First-principles data

Crystal; Space group; Method; Remark; ΔHf [eV per atom]
tetragonal V₄CrMn; No. 123; RPA@r²SCAN; -; -0.14
cubic Sr₂YFeO₆; No. 225; WC; "not the ground state; doubtful: it includes the strain energy of another functional's geometry"; -2.53
orthorhombic Cd₂HgMgSe₄; No. 25; MS-B86bl; -; -0.65
hexagonal Hf₂InN; No. 194; PET-OMat-S (machine-learned potential); -; -1.05
BaScHg2Al2; P-3m1; HSE06; -; -0.46
rhombohedral LuInTe₂; No. 160; N12; -; -0.77
tetragonal CsRbNa₂S₂; No. 99; SG4; -; -1.00
orthorhombic CdCuSb₂; No. 38; PET-OMat-S (machine-learned potential); -; 0.14
trigonal MgYSiGe₂; No. 156; HSE06; -; -0.29
orthorhombic BeCd₄STe₄; No. 44; r2SCAN; -; -0.54
cubic BaWF₆; No. 225; rSCAN; -; -3.07
rhombohedral Cu₃VS₃Te; No. 160; PBEsol; -; -0.53
trigonal Cd₂HgZn₃Se₆; No. 156; PET-OMat-S (machine-learned potential); -; -0.57
tetragonal Cs₂GeF₄Br₂; No. 139; SevenNet-0 (machine-learned potential); -; -2.20
monoclinic Rb₂Li₂PtO₄; No. 12; SevenNet-0 (machine-learned potential); -; -1.27
Hf3STe5; R3; rVV10; -; -0.91
hexagonal YZn₃Sb₃; No. 194; r²SCAN+rVV10; -; -0.39
D022 WNi₃; -; PET-OMat-S (machine-learned potential); -; -0.08
orthorhombic HgZn₂Se₃; No. 44; PBEsol; -; -0.51
orthorhombic NbAu; No. 51; MS-B86bl; doubtful: it includes the strain energy of another functional's geometry; -0.22
monoclinic Au₂CdGeS₃Te; No. 8; PET-OMat-S (machine-learned potential); -; -0.19
orthorhombic PbCd₃SSe₃; No. 25; r2SCAN; -; -0.67
trigonal Na₂CdSe₂; No. 156; r2SCAN; -; -1.06
CsAgTe; P63/mmc; r2SCAN; -; -0.79